Calculated properties

Task: estimate the ωB97X-D3(BJ) result for the transition state of the gas-phase ligand exchange Ir(acac)(CO)2 + AlH(CH3)2 → IrH(CO)2 + Al(acac)(CH3)2 (singlet path, step 1 of 2; acac: acetylacetonate).
Answer: aluminum–oxygen distance for the bond that the reaction forms 1.91 Å and Al-O MBO (bond formed on reaction) 0.49

Q: What does ωB97X-D3(BJ) give for an intermediate of the gas-phase ligand exchange Ir(acac)(cod) + Al(CH3)2Cl → Ir(cod)Cl + Al(acac)(CH3)2 (singlet, with both the old and the new bonds; acac: acetylacetonate, cod: 1,5-cyclooctadiene)?
A: The aluminum–oxygen distance for the bond that the reaction forms is 1.81 Å and the Al-O MBO (bond formed on reaction) is 0.71.